vdW-DF3-opt1 gives the V<sub>Zn</sub><sup>0</sup> defect in NiCu<sub>6</sub>Zn (#123) (32 atoms/cell) an average DOS within approximately ±0.4 eV of the Fermi level of 0.390 states/eV per atom.

SG4 gives Cu<sub>3</sub>NiTe<sub>4</sub> (#215) an average DOS within approximately ±0.4 eV of the Fermi level of 0.677 states/eV per atom.

revTPSS gives Zr substituting for Hf in Hf2MoPt (Fm-3m) (12.5% Zr) an average DOS within approximately ±0.4 eV of the Fermi level of 0.433 states/eV per atom.

LAK predicts that Cu<sub>3</sub>Sn (#194) has an average DOS within approximately ±0.4 eV of the Fermi level of 0.251 states/eV per atom.

HISS predicts that the Pt<sub>Ga</sub><sup>0</sup> defect in CaScPt<sub>2</sub>Ga<sub>2</sub> (#164) (36 atoms/cell) has an average DOS within approximately ±0.4 eV of the Fermi level of 0.425 states/eV per atom.

r2SCAN predicts that a neutral H vacancy in Ti3SnH (Pm-3m) (35-atom cell) has an average DOS within approximately ±0.4 eV of the Fermi level of 0.982 states/eV per atom.

HSE06 predicts that the V<sub>Ag</sub><sup>0</sup> defect (site 1 of 4) in Sr<sub>3</sub>Ag<sub>8</sub>Sn (#8) (36 atoms/cell) has an average DOS within approximately ±0.4 eV of the Fermi level of 0.336 states/eV per atom.

r²SCAN+SOC predicts that HfNb<sub>5</sub>C<sub>4</sub> (#2) has an average DOS within approximately ±0.4 eV of the Fermi level of 0.407 states/eV per atom.